{"formula": "C5GeSi5Sn", "sg": "P3m1", "case": "+0.8% biaxial strain parallel to (0001)", "xc": "DFT-r2SCAN", "strain normal to the (0001) plane [%]": -0.253}
{"formula": "CdPb6STe6", "sg": "R3m", "case": "-1.5% biaxial strain parallel to (0001)", "xc": "DFT-HSE06", "strain normal to the (0001) plane [%]": 1.542}